DFT results

[LDA] zinc-blende InSb in F-43m, gadolinium replacing indium (GdIn), 1 out of 16 (remark: doubtful): net spin magnetisation per cell = 7.248 μB, largest local spin magnetic moment μ_spin = 7.229 μB
[vdW-DF-cx] Al2CuNi3(110) surface in P4/mmm, 8.2 Å thin film: work function Φ = 4.87 eV
[HSEsol] MnAs2F12 in P-1 (remark: doubtful): directional harmonic mean hole mass ⟨1/m_h*⟩⁻¹ = 6.193 m_0
[HSE06] Al2RuSc3 in P4/mmm: near-Fermi-level density of states (DOS, window half-width ≈ 0.4 eV) = 0.279 states/eV per atom
[rigid-ion Morse (force field)] Gd2Si2O7(010) surface in P21/c, 16.5 Å thin film: surface energy γ = 1.05 J m⁻²
[HSE06] AlRb3F6 in I4/m, neutral copper at an interstitial site (Cu_i), 30-atom supercell (remark: doubtful): calculated largest spacing between adjacent energy levels near the Fermi level = 2.123 eV, net spin magnetisation per cell = 1 μB, largest local spin magnetic moment μ_spin = 0.272 μB
[LDA+U] NpLi2Na2O5 in Cm, platinum replacing sodium (PtNa) (site 1 of 2), 1 out of 8 (remark: doubtful: the cells may be in different spin or electronic states, so their differences needn't come from the stated change): calculated largest spacing between adjacent energy levels near the Fermi level = 0.768 eV, calculated energy gap between occupied and unoccupied states = 0.089 eV
[r2SCAN] RhZrGe(010) surface in Pnma, 6.0 Å thin film (remark: doubtful: the cells may differ in a second way, such as a distortion that only some of them made, so their differences needn't come from the stated change): surface energy γ = 2.08 J m⁻²
[r²SCAN+D4] In6P4SbAs in Pm (remark: doubtful: it includes the strain energy of another functional's geometry): ΔE_mix vs. Pmm2 In3P2As and Pmm2 In3P2Sb = 1.061 meV atom⁻¹
[optPBE-vdW] Pb4SSe2Te(11-20) surface in R3m, 10.8 Å thin film: conduction band minimum below the vacuum level = 4.03 eV
[BEEF-vdW] VMnCoSi in F-43m, Nb substituting for V, 1 in 8: near-Fermi-level density of states (DOS, window half-width ≈ 0.4 eV) = 0.755 states/eV per atom, spin polarization P close to the Fermi level = 58.34 %, net spin magnetisation per cell = 7.704 μB, largest local spin magnetic moment μ_spin = 0.706 μB
[HSE06] MnCaCl4, gallium replacing manganese (GaMn) in a sheet, 1 out of 6: conduction band minimum below the vacuum level = 4.87 eV
[v2-sregTM] Pd2Zr in I4/mmm: near-Fermi-level density of states (DOS, window half-width ≈ 0.4 eV) = 0.562 states/eV per atom
[PBEsol+DMFT] NiMg2O3(11-20) surface in P-3m1, 8.9 Å thin film: maximum long-time d-shell magnetic moment in the paramagnetic phase = 1.903 μB, largest instantaneous d-shell magnetic moment = 1.929 μB
[r2SCAN] GeSi3C in Cm, neutral vacant germanium site (VGe) (next to 3 C and 1 Si), 40-atom supercell: average displacement of first-nearest-neighbor atoms away from the defect site = 0.161 Å, largest atomic shift in the host crystal = 0.401 Å
[MACE-MPA-0 (machine-learned potential)] cubic perovskite TlMnCl3 in Pm-3m, neutral Cl vacancy, 30-atom cell, from the pure elements: ΔE_f = 2.52 eV
[r2SCAN] CuAu5Ca6 in Cmmm, neutral calcium-on-gold antisite (CaAu) (site 1 of 3), 36-atom supercell: average displacement of first-nearest-neighbor atoms away from the defect site = 0.229 Å, largest atomic shift in the host crystal = 0.296 Å
[r²SCAN+SOC] Y2Mg9Sr in R-3m, neutral vacant strontium site (VSr), relative to the pure elements, supercell of 48 atoms (remark: doubtful: it includes the strain energy of another functional's geometry): ΔE_f = 2.34 eV
[r²SCAN+SOC] Hg3Cd5S4Se4 in R3m, phosphorus replacing selenium (PSe) (site 2 of 4), 1 out of 12 (remark: doubtful: it includes the strain energy of another functional's geometry): substitution energy = 1.40 eV
[r2SCAN] VNb3(110) surface in Fm-3m, 4.5 Å thin film: work function Φ = 4.43 eV
[PBEsol+DMFT] PbNbF6 in Fm-3m: maximum long-time d-shell magnetic moment in the paramagnetic phase = 0.918 μB, largest instantaneous d-shell magnetic moment = 1.333 μB
[HSE06] Zn3Pd2PtMg3 in P-62m: near-Fermi-level density of states (DOS, window half-width ≈ 0.4 eV) = 0.282 states/eV per atom
[TM] Ni2MgSi2 in I4/mmm, indium replacing silicon (InSi), 1 out of 10: near-Fermi-level density of states (DOS, window half-width ≈ 0.4 eV) = 0.490 states/eV per atom
[HSE03] MoZrSi(001) surface in Pnma, 4.1 Å thin film: work function Φ = 4.20 eV